DFT results

* Na2CsBN2 (space group No. 139): PBEsol (remark: without LO-TO splitting) top optical phonon 1646 cm⁻¹
* Y4SbS3 (space group No. 139): PBEsol (remark: without LO-TO splitting) top optical phonon 320 cm⁻¹
* Li2KPS4 (space group No. 121): HSE06 (remark: without LO-TO splitting) top optical phonon 557 cm⁻¹
* AlB2-type ZrB2 (space group P6/mmm): HSE12+SOC (remark: without LO-TO splitting) top optical phonon 809 cm⁻¹
* Ga4In3NAs6 (space group No. 8): PBEsol (remark: without LO-TO splitting) top optical phonon 532 cm⁻¹
* osmium phosphide OsP4 (space group No. 20): LDA (remark: without LO-TO splitting) top optical phonon 548 cm⁻¹
* ordered LiIn0.5Al0.5Se0.5S1.5 (space group No. 1), biaxially strained by -0.8% in the (001) plane: r2SCAN (remark: without LO-TO splitting) top optical phonon 430 cm⁻¹
* Au2Ag3 intermetallic (space group No. 166), at the lattice parameters of Ni2Ag3: PBEsol (remark: without LO-TO splitting) top optical phonon 265 cm⁻¹